Computed values

crystal; symmetry; case; functional; remark; result
Cu2Al2TeSe3; C2, #5; temperature: 300, mass of: Al, mass: 69.0; Boltzmann equation in r2SCAN+rVV10, with Al's mass set to 69; -; "mean lattice thermal conductivity at 300 K by the Boltzmann equation in r2SCAN, with one element's mass changed 6.95 W/(m K); lattice thermal conductivity in its best direction at 300 K by the Boltzmann equation in r2SCAN, with one element's mass changed 7.40 W/(m K); lattice thermal conductivity in its worst direction at 300 K by the Boltzmann equation in r2SCAN, with one element's mass changed 6.50 W/(m K); ratio of the best direction's lattice thermal conductivity to the worst's at 300 K by the Boltzmann equation in r2SCAN, with one element's mass changed 1.14; mean lattice thermal conductivity with one isotope of each element at 300 K by the Boltzmann equation in r2SCAN, with one element's mass changed 7.01 W/(m K); mean width of the phonons, as a share of their frequency, at 300 K by the Boltzmann equation in r2SCAN, with one element's mass changed 1.69 %"
ZnIn2SnP4; I-42m, #121; temperature: 300, mass of: Zn, mass: 24.3; Boltzmann equation in r2SCAN+rVV10, with Zn's mass set to 24.3; -; "mean lattice thermal conductivity at 300 K by the Boltzmann equation in r2SCAN, with one element's mass changed 31.50 W/(m K); lattice thermal conductivity in its best direction at 300 K by the Boltzmann equation in r2SCAN, with one element's mass changed 31.89 W/(m K); lattice thermal conductivity in its worst direction at 300 K by the Boltzmann equation in r2SCAN, with one element's mass changed 30.71 W/(m K); ratio of the best direction's lattice thermal conductivity to the worst's at 300 K by the Boltzmann equation in r2SCAN, with one element's mass changed 1.04; mean lattice thermal conductivity with one isotope of each element at 300 K by the Boltzmann equation in r2SCAN, with one element's mass changed 33.34 W/(m K); mean width of the phonons, as a share of their frequency, at 300 K by the Boltzmann equation in r2SCAN, with one element's mass changed 0.39 %"
BiSbO5; P212121, #19; temperature: 300, mass of: Bi, mass: 74.9; Boltzmann equation in r2SCAN, with Bi's mass set to 74.9; -; "mean lattice thermal conductivity at 300 K by the Boltzmann equation in r2SCAN, with one element's mass changed 2.53 W/(m K); lattice thermal conductivity in its best direction at 300 K by the Boltzmann equation in r2SCAN, with one element's mass changed 2.74 W/(m K); lattice thermal conductivity in its worst direction at 300 K by the Boltzmann equation in r2SCAN, with one element's mass changed 2.35 W/(m K); ratio of the best direction's lattice thermal conductivity to the worst's at 300 K by the Boltzmann equation in r2SCAN, with one element's mass changed 1.17; mean lattice thermal conductivity with one isotope of each element at 300 K by the Boltzmann equation in r2SCAN, with one element's mass changed 2.54 W/(m K); mean width of the phonons, as a share of their frequency, at 300 K by the Boltzmann equation in r2SCAN, with one element's mass changed 2.20 %"
Y2GaS; Cmcm, #63; temperature: 300, mass of: Ga, mass: 27.0; Boltzmann equation in r2SCAN, with Ga's mass set to 27; "without scattering by electrons; metallic, and in good metals electrons carry most of the heat; the lattice part leaves out scattering by electrons, so may be too high"; "mean lattice thermal conductivity at 300 K by the Boltzmann equation in r2SCAN, with one element's mass changed 11.54 W/(m K); lattice thermal conductivity in its best direction at 300 K by the Boltzmann equation in r2SCAN, with one element's mass changed 13.58 W/(m K); lattice thermal conductivity in its worst direction at 300 K by the Boltzmann equation in r2SCAN, with one element's mass changed 8.98 W/(m K); ratio of the best direction's lattice thermal conductivity to the worst's at 300 K by the Boltzmann equation in r2SCAN, with one element's mass changed 1.51; mean lattice thermal conductivity with one isotope of each element at 300 K by the Boltzmann equation in r2SCAN, with one element's mass changed 11.57 W/(m K); lattice thermal conductivity along a at 300 K by the Boltzmann equation in r2SCAN, with one element's mass changed 12.05 W/(m K)"
orthorhombic CaHfO3; -; temperature: 300, mass of: Ca, mass: 10.0; Boltzmann equation in r2SCAN, with Ca's mass set to 10; -; "mean lattice thermal conductivity at 300 K by the Boltzmann equation in r2SCAN, with one element's mass changed 6.47 W/(m K); lattice thermal conductivity in its best direction at 300 K by the Boltzmann equation in r2SCAN, with one element's mass changed 7.06 W/(m K); lattice thermal conductivity in its worst direction at 300 K by the Boltzmann equation in r2SCAN, with one element's mass changed 5.90 W/(m K); ratio of the best direction's lattice thermal conductivity to the worst's at 300 K by the Boltzmann equation in r2SCAN, with one element's mass changed 1.20; mean lattice thermal conductivity with one isotope of each element at 300 K by the Boltzmann equation in r2SCAN, with one element's mass changed 6.51 W/(m K); mean width of the phonons, as a share of their frequency, at 300 K by the Boltzmann equation in r2SCAN, with one element's mass changed 2.30 %"
Sc3GaS6; R3; temperature: 300, mass of: Ga, mass: 114.8; Boltzmann equation in r2SCAN, with Ga's mass set to 114.8; -; "mean lattice thermal conductivity at 300 K by the Boltzmann equation in r2SCAN, with one element's mass changed 1.21 W/(m K); lattice thermal conductivity in its best direction at 300 K by the Boltzmann equation in r2SCAN, with one element's mass changed 1.28 W/(m K); lattice thermal conductivity in its worst direction at 300 K by the Boltzmann equation in r2SCAN, with one element's mass changed 1.17 W/(m K); ratio of the best direction's lattice thermal conductivity to the worst's at 300 K by the Boltzmann equation in r2SCAN, with one element's mass changed 1.10; mean lattice thermal conductivity with one isotope of each element at 300 K by the Boltzmann equation in r2SCAN, with one element's mass changed 1.21 W/(m K); mean width of the phonons, as a share of their frequency, at 300 K by the Boltzmann equation in r2SCAN, with one element's mass changed 5.14 %"
InAl2F9; P-3c1; temperature: 300, grain: 20, mass of: In, mass: 27.0; Boltzmann equation in r2SCAN, with In's mass set to 27; -; "mean lattice thermal conductivity at 300 K by the Boltzmann equation in r2SCAN, with one element's mass changed 6.56 W/(m K); lattice thermal conductivity in its best direction at 300 K by the Boltzmann equation in r2SCAN, with one element's mass changed 8.94 W/(m K); lattice thermal conductivity in its worst direction at 300 K by the Boltzmann equation in r2SCAN, with one element's mass changed 5.37 W/(m K); ratio of the best direction's lattice thermal conductivity to the worst's at 300 K by the Boltzmann equation in r2SCAN, with one element's mass changed 1.67; mean lattice thermal conductivity with one isotope of each element at 300 K by the Boltzmann equation in r2SCAN, with one element's mass changed 6.56 W/(m K); mean width of the phonons, as a share of their frequency, at 300 K by the Boltzmann equation in r2SCAN, with one element's mass changed 1.74 %"
La5AuTe4; I4/m, #87; temperature: 300, mass of: Te, mass: 64.0; Boltzmann equation in r2SCAN+rVV10, with Te's mass set to 64; "without scattering by electrons; metallic, and in good metals electrons carry most of the heat; the lattice part leaves out scattering by electrons, so may be too high"; "mean lattice thermal conductivity at 300 K by the Boltzmann equation in r2SCAN, with one element's mass changed 8.67 W/(m K); lattice thermal conductivity in its best direction at 300 K by the Boltzmann equation in r2SCAN, with one element's mass changed 12.29 W/(m K); lattice thermal conductivity in its worst direction at 300 K by the Boltzmann equation in r2SCAN, with one element's mass changed 6.87 W/(m K); ratio of the best direction's lattice thermal conductivity to the worst's at 300 K by the Boltzmann equation in r2SCAN, with one element's mass changed 1.79; mean lattice thermal conductivity with one isotope of each element at 300 K by the Boltzmann equation in r2SCAN, with one element's mass changed 8.71 W/(m K); lattice thermal conductivity along a at 300 K by the Boltzmann equation in r2SCAN, with one element's mass changed 6.87 W/(m K)"
Al4CO4; Cmc21, #36; temperature: 300, mass of: Al, mass: 58.0; Boltzmann equation in r2SCAN, with Al's mass set to 58; -; "mean lattice thermal conductivity at 300 K by the Boltzmann equation in r2SCAN, with one element's mass changed 37.85 W/(m K); lattice thermal conductivity in its best direction at 300 K by the Boltzmann equation in r2SCAN, with one element's mass changed 46.84 W/(m K); lattice thermal conductivity in its worst direction at 300 K by the Boltzmann equation in r2SCAN, with one element's mass changed 29.28 W/(m K); ratio of the best direction's lattice thermal conductivity to the worst's at 300 K by the Boltzmann equation in r2SCAN, with one element's mass changed 1.60; mean lattice thermal conductivity with one isotope of each element at 300 K by the Boltzmann equation in r2SCAN, with one element's mass changed 37.88 W/(m K); mean width of the phonons, as a share of their frequency, at 300 K by the Boltzmann equation in r2SCAN, with one element's mass changed 0.50 %"
Zn4Ta2O9; P-3c1, #165; temperature: 300, mass of: Zn, mass: 24.3; Boltzmann equation in r2SCAN, with Zn's mass set to 24.3; -; "mean lattice thermal conductivity at 300 K by the Boltzmann equation in r2SCAN, with one element's mass changed 3.38 W/(m K); lattice thermal conductivity in its best direction at 300 K by the Boltzmann equation in r2SCAN, with one element's mass changed 3.78 W/(m K); lattice thermal conductivity in its worst direction at 300 K by the Boltzmann equation in r2SCAN, with one element's mass changed 3.18 W/(m K); ratio of the best direction's lattice thermal conductivity to the worst's at 300 K by the Boltzmann equation in r2SCAN, with one element's mass changed 1.19; mean lattice thermal conductivity with one isotope of each element at 300 K by the Boltzmann equation in r2SCAN, with one element's mass changed 3.41 W/(m K); mean width of the phonons, as a share of their frequency, at 300 K by the Boltzmann equation in r2SCAN, with one element's mass changed 4.15 %"
MgBeSn2P4; I-4, #82; temperature: 300, mass of: Mg, mass: 112.4; Boltzmann equation in r2SCAN, with Mg's mass set to 112.4; -; "mean lattice thermal conductivity at 300 K by the Boltzmann equation in r2SCAN, with one element's mass changed 20.12 W/(m K); lattice thermal conductivity in its best direction at 300 K by the Boltzmann equation in r2SCAN, with one element's mass changed 20.86 W/(m K); lattice thermal conductivity in its worst direction at 300 K by the Boltzmann equation in r2SCAN, with one element's mass changed 18.65 W/(m K); ratio of the best direction's lattice thermal conductivity to the worst's at 300 K by the Boltzmann equation in r2SCAN, with one element's mass changed 1.12; mean lattice thermal conductivity with one isotope of each element at 300 K by the Boltzmann equation in r2SCAN, with one element's mass changed 22.72 W/(m K); mean width of the phonons, as a share of their frequency, at 300 K by the Boltzmann equation in r2SCAN, with one element's mass changed 0.46 %"
PdGa2; Fm-3m, #225; temperature: 300, mass of: Ga, mass: 114.8; Boltzmann equation in r2SCAN, with Ga's mass set to 114.8; "without scattering by electrons; metallic, and in good metals electrons carry most of the heat; the lattice part leaves out scattering by electrons, so may be too high"; "mean lattice thermal conductivity at 300 K by the Boltzmann equation in r2SCAN, with one element's mass changed 1.53 W/(m K); lattice thermal conductivity in its best direction at 300 K by the Boltzmann equation in r2SCAN, with one element's mass changed 1.53 W/(m K); lattice thermal conductivity in its worst direction at 300 K by the Boltzmann equation in r2SCAN, with one element's mass changed 1.53 W/(m K); ratio of the best direction's lattice thermal conductivity to the worst's at 300 K by the Boltzmann equation in r2SCAN, with one element's mass changed 1.00; mean lattice thermal conductivity with one isotope of each element at 300 K by the Boltzmann equation in r2SCAN, with one element's mass changed 1.54 W/(m K); lattice thermal conductivity along a at 300 K by the Boltzmann equation in r2SCAN, with one element's mass changed 1.53 W/(m K)"
Al2GeTe; I-42d, #122; temperature: 300, mass of: Al, mass: 9.0; Boltzmann equation in r2SCAN, with Al's mass set to 9; -; "mean lattice thermal conductivity at 300 K by the Boltzmann equation in r2SCAN, with one element's mass changed 29.08 W/(m K); lattice thermal conductivity in its best direction at 300 K by the Boltzmann equation in r2SCAN, with one element's mass changed 30.26 W/(m K); lattice thermal conductivity in its worst direction at 300 K by the Boltzmann equation in r2SCAN, with one element's mass changed 26.73 W/(m K); ratio of the best direction's lattice thermal conductivity to the worst's at 300 K by the Boltzmann equation in r2SCAN, with one element's mass changed 1.13; mean lattice thermal conductivity with one isotope of each element at 300 K by the Boltzmann equation in r2SCAN, with one element's mass changed 33.54 W/(m K); mean width of the phonons, as a share of their frequency, at 300 K by the Boltzmann equation in r2SCAN, with one element's mass changed 0.48 %"
AgZnInSe3; Cm, #8; temperature: 300, mass of: Se, mass: 127.6; Boltzmann equation in r2SCAN+rVV10, with Se's mass set to 127.6; -; "mean lattice thermal conductivity at 300 K by the Boltzmann equation in r2SCAN, with one element's mass changed 1.39 W/(m K); lattice thermal conductivity in its best direction at 300 K by the Boltzmann equation in r2SCAN, with one element's mass changed 1.66 W/(m K); lattice thermal conductivity in its worst direction at 300 K by the Boltzmann equation in r2SCAN, with one element's mass changed 1.16 W/(m K); ratio of the best direction's lattice thermal conductivity to the worst's at 300 K by the Boltzmann equation in r2SCAN, with one element's mass changed 1.43; mean lattice thermal conductivity with one isotope of each element at 300 K by the Boltzmann equation in r2SCAN, with one element's mass changed 1.40 W/(m K); mean width of the phonons, as a share of their frequency, at 300 K by the Boltzmann equation in r2SCAN, with one element's mass changed 4.00 %"
chalcopyrite CuAlS2; -; temperature: 300, grain: 20, mass of: Cu, mass: 24.3; Boltzmann equation in r2SCAN, with Cu's mass set to 24.3; -; "mean lattice thermal conductivity at 300 K by the Boltzmann equation in r2SCAN, with one element's mass changed 14.36 W/(m K); lattice thermal conductivity in its best direction at 300 K by the Boltzmann equation in r2SCAN, with one element's mass changed 14.96 W/(m K); lattice thermal conductivity in its worst direction at 300 K by the Boltzmann equation in r2SCAN, with one element's mass changed 14.06 W/(m K); ratio of the best direction's lattice thermal conductivity to the worst's at 300 K by the Boltzmann equation in r2SCAN, with one element's mass changed 1.06; mean lattice thermal conductivity with one isotope of each element at 300 K by the Boltzmann equation in r2SCAN, with one element's mass changed 14.42 W/(m K); mean width of the phonons, as a share of their frequency, at 300 K by the Boltzmann equation in r2SCAN, with one element's mass changed 1.75 %"
Zn2SnSiN4; Pmn21, #31; temperature: 300, mass of: Si, mass: 72.6; Boltzmann equation in r2SCAN, with Si's mass set to 72.6; -; "mean lattice thermal conductivity at 300 K by the Boltzmann equation in r2SCAN, with one element's mass changed 41.02 W/(m K); lattice thermal conductivity in its best direction at 300 K by the Boltzmann equation in r2SCAN, with one element's mass changed 45.12 W/(m K); lattice thermal conductivity in its worst direction at 300 K by the Boltzmann equation in r2SCAN, with one element's mass changed 35.44 W/(m K); ratio of the best direction's lattice thermal conductivity to the worst's at 300 K by the Boltzmann equation in r2SCAN, with one element's mass changed 1.27; mean lattice thermal conductivity with one isotope of each element at 300 K by the Boltzmann equation in r2SCAN, with one element's mass changed 43.45 W/(m K); mean width of the phonons, as a share of their frequency, at 300 K by the Boltzmann equation in r2SCAN, with one element's mass changed 0.70 %"
Co4MnS8; F-43m; temperature: 300, mass of: Mn, mass: 300.0; Boltzmann equation in r2SCAN, with Mn's mass set to 300; "without scattering by electrons or spins; metallic, and in good metals electrons carry most of the heat; the lattice part leaves out scattering by electrons, so may be too high"; "mean lattice thermal conductivity at 300 K by the Boltzmann equation in r2SCAN, with one element's mass changed 9.28 W/(m K); lattice thermal conductivity in its best direction at 300 K by the Boltzmann equation in r2SCAN, with one element's mass changed 9.28 W/(m K); lattice thermal conductivity in its worst direction at 300 K by the Boltzmann equation in r2SCAN, with one element's mass changed 9.28 W/(m K); ratio of the best direction's lattice thermal conductivity to the worst's at 300 K by the Boltzmann equation in r2SCAN, with one element's mass changed 1.00; mean lattice thermal conductivity with one isotope of each element at 300 K by the Boltzmann equation in r2SCAN, with one element's mass changed 9.30 W/(m K); lattice thermal conductivity along a at 300 K by the Boltzmann equation in r2SCAN, with one element's mass changed 9.28 W/(m K)"
MgCd2Te3; Imm2, #44; temperature: 300, mass of: Cd, mass: 200.6; Boltzmann equation in r2SCAN+rVV10, with Cd's mass set to 200.6; -; "mean lattice thermal conductivity at 300 K by the Boltzmann equation in r2SCAN, with one element's mass changed 3.20 W/(m K); lattice thermal conductivity in its best direction at 300 K by the Boltzmann equation in r2SCAN, with one element's mass changed 3.55 W/(m K); lattice thermal conductivity in its worst direction at 300 K by the Boltzmann equation in r2SCAN, with one element's mass changed 2.78 W/(m K); ratio of the best direction's lattice thermal conductivity to the worst's at 300 K by the Boltzmann equation in r2SCAN, with one element's mass changed 1.28; mean lattice thermal conductivity with one isotope of each element at 300 K by the Boltzmann equation in r2SCAN, with one element's mass changed 3.24 W/(m K); mean width of the phonons, as a share of their frequency, at 300 K by the Boltzmann equation in r2SCAN, with one element's mass changed 2.17 %"
Ag4Bi2O5; Pnna; temperature: 300, mass of: O, mass: 1.0; Boltzmann equation in r2SCAN, with O's mass set to 1; -; "mean lattice thermal conductivity at 300 K by the Boltzmann equation in r2SCAN, with one element's mass changed 0.95 W/(m K); lattice thermal conductivity in its best direction at 300 K by the Boltzmann equation in r2SCAN, with one element's mass changed 1.19 W/(m K); lattice thermal conductivity in its worst direction at 300 K by the Boltzmann equation in r2SCAN, with one element's mass changed 0.82 W/(m K); ratio of the best direction's lattice thermal conductivity to the worst's at 300 K by the Boltzmann equation in r2SCAN, with one element's mass changed 1.45; mean lattice thermal conductivity with one isotope of each element at 300 K by the Boltzmann equation in r2SCAN, with one element's mass changed 0.96 W/(m K); mean width of the phonons, as a share of their frequency, at 300 K by the Boltzmann equation in r2SCAN, with one element's mass changed 5.57 %"
Cu2GeTeS2; Imm2, #44; temperature: 300, mass of: Ge, mass: 28.1; Boltzmann equation in r2SCAN, with Ge's mass set to 28.1; -; "mean lattice thermal conductivity at 300 K by the Boltzmann equation in r2SCAN, with one element's mass changed 5.72 W/(m K); lattice thermal conductivity in its best direction at 300 K by the Boltzmann equation in r2SCAN, with one element's mass changed 7.21 W/(m K); lattice thermal conductivity in its worst direction at 300 K by the Boltzmann equation in r2SCAN, with one element's mass changed 4.91 W/(m K); ratio of the best direction's lattice thermal conductivity to the worst's at 300 K by the Boltzmann equation in r2SCAN, with one element's mass changed 1.47; mean lattice thermal conductivity with one isotope of each element at 300 K by the Boltzmann equation in r2SCAN, with one element's mass changed 5.83 W/(m K); mean width of the phonons, as a share of their frequency, at 300 K by the Boltzmann equation in r2SCAN, with one element's mass changed 3.22 %"